{"formula": "polar orthorhombic (Pca21) Hf0.5Zr0.5O2 with Sn on 6.25% of the cation sites and uncompensated vacancies on 3.12% of the O sites", "case": "stress-free, one quasi-random Hf15Zr15Sn2O62 cell, uniform polarization reversal with oxygen crossing the cation planes, through Pbcm", "xc": "HSE06 on r2SCAN+rVV10 geometries", "computed band gap (at the transition state) [eV]": 3.76}
{"formula": "layered hexagonal phase of ZnO with a beryllium cation fraction of 4.17%, constrained to stay flat", "case": "zero external stress, random alloy modelled by one Zn₄₆Be₂O₄₈ SQS", "xc": "DFT (PBEsol)", "remark": "the same calculation in HSE06 missed its lab check", "computed band gap (counting any defect levels) [eV]": 1.08}
{"formula": "barium-doped Hf₀.₅Zr₀.₅O₂, monoclinic P21/c polymorph, 3.12% cation-site substitution, 1.56% of O sites vacant as compensation", "case": "coherent with the (001) plane of the polar phase at +2% biaxial strain, in its own most stable orientation, one SQS supercell (Zr₁₆Hf₁₅BaO₆₃)", "xc": "r2SCAN+rVV10", "remark": "not checked against measurements", "computed band gap (counting any defect levels) [eV]": 4.26}
{"formula": "Ga-doped, O-deficient tetragonal ZrO₂ (P42/nmc) with Ga on 6.25% of cation sites and compensating vacancies on 1.56% of O sites", "case": "coherent with the (001) plane of the polar phase at -2% biaxial strain, in its own most stable orientation, one SQS supercell (Zr₃₀Ga₂O₆₃)", "xc": "HSE06 on r2SCAN+rVV10 geometries", "remark": "not checked against measurements", "computed band gap (counting any defect levels) [eV]": 5.56}
{"formula": "TiO₂ (α-PbO₂ prototype, 8 f.u.) with 1 In-for-Ti and 1 Sb-for-Ti substitutions", "case": "stress-free C2 structure, lowest-energy arrangement identified", "xc": "HSE06 on r2SCAN+rVV10 geometries", "remark": "not checked against measurements; the α-PbO2-type cell's phonons weren't tested", "computed band gap [eV]": 4.05}
{"formula": "rutile TiO₂ supercell (8 formula units) containing 1 oxygen vacancy and 1 Mg substituting for Ti", "case": "most stable candidate in the search, -2% biaxially strained (001) layer with monoclinic Cm symmetry", "xc": "HSE06 on r2SCAN+rVV10 geometries", "remark": "not checked against measurements", "computed band gap [eV]": 3.78}
{"formula": "layered hexagonal phase of GaN with an indium cation fraction of 8.33%, constrained to stay flat", "case": "zero external stress, random alloy modelled by one Ga₄₄In₄N₄₈ SQS", "xc": "HSE06 on r2SCAN+rVV10 geometries", "remark": "this method missed its lab check", "computed band gap (counting any defect levels) [eV]": 2.52}
{"formula": "TiO₂ (rutile)", "case": "C2/m structure, constrained to the IrO₂ lattice in the (111) film plane", "xc": "DD-PBE0 on r2SCAN+rVV10 geometries", "remark": "not checked against measurements; its symmetry isn't settled", "computed band gap [eV]": 3.10}